DFT results

DFT-PBEsol run on BaCu2TiTe3Se (P1) (remark: doubtful) finished: mean electron mass = 0.87 electron masses
DFT-HSE06 run on HfPt2Si2 (I4/mmm) (remark: without LO-TO splitting) finished: top optical phonon = 558 cm⁻¹
DFT-HSE06 run on ZrAgIn2 (P4/mmm) finished: density of states within about 0.2 eV of the Fermi level = 0.289 states/eV per atom, mean Fermi velocity = 7.301 10⁵ m/s, shear modulus (Hill average) = 50.17 GPa, Young's modulus (Hill average) = 127.8 GPa, elastic constant C11 = 144.8 GPa, elastic constant C12 = 69.44 GPa
DFT-r2SCAN run on BaSrAuZn (R3m) finished: energy of formation = -0.5 eV per atom
DFT (LDA) run on V2MoZn (Immm) finished: computed band gap = 0.0 eV
DFT-PBEsol run on Ba4BiAsO8 (Cmmm), uniaxial ε_[100] = +1.5%, ε⊥ = 0 finished: energy relative to the unstrained cell = 1.837 meV/atom, uniaxial stress, positive in tension = 2.347 GPa
DFT-PBEsol run on In2S3 (Imm2), [100] axis strained uniaxially by +1% finished: lowest optical phonon at the zone centre (negative if imaginary) = 38.97 cm⁻¹
MACE-MPA-0 (machine-learned potential) run on Sc4RhPd3 (P4/mmm) finished: elastic constant C44 = 43.61 GPa, Poisson's ratio (Hill average) = 0.345, longitudinal speed of sound in a polycrystal = 4.739 km/s, transverse speed of sound in a polycrystal = 2.304 km/s, elastic Debye temperature = 295.1 K
DFT-PBEsol run on TaPd5 (Cmmm), +0.8% (010) biaxial strain finished: volume = 15 Å³ per atom
DFT-PBEsol run on KCuH2 (C2/m), [001] axis strained uniaxially by +2% finished: lowest optical phonon at the zone centre (negative if imaginary) = 64.03 cm⁻¹, mean electronic relative permittivity = 4.578, long-wavelength refractive index (mean over directions) = 2.140
PET-OMat-S+D3(BJ) (machine-learned potential) run on BaAg2SnS2Se2 (C2), +2% equibiaxial strain in (001), other strain components zero finished: lowest optical phonon at the zone centre (negative if imaginary) = 40.56 cm⁻¹
DFT-r2SCAN run on CaZn2In (P4/mmm) finished: volume = 21 Å³ per atom
DFT-PBEsol run on KClF6 (R-3) (remark: doubtful: two programs disagree under PBEsol) finished: elastic constant C11 = 19.26 GPa, elastic constant C12 = 8.09 GPa
DFT-r2SCAN run on Cs2Li4BiSb (Pmm2) finished: mean electron mass = 0.22 electron masses
DFT-r2SCAN run on CdAl2GeSbAs3 (Cm) finished: density = 4.773 g/cm³, mean distance to the nearest neighbour = 2.495 Å, lattice constant a = 8.377 Å, lattice constant b = 8.423 Å, lattice constant c = 7.096 Å, β of the conventional cell = 125.6 °
AM05+U run on O3-NaCoO2, +2% (0001) biaxial strain finished: energy relative to the unstrained cell = 8.065 meV/atom, mean in-plane stress, positive in tension = 7.063 GPa